Computed values

Compound	Method	Remark	Activation barrier relative to the adsorbed reactant [eV]
elementary step CHCO* + * → CHC* + O* on Ru(10-11)	optB88-vdW//rev-vdW-DF2	the same calculation in rev-vdW-DF2 missed its lab check	0.72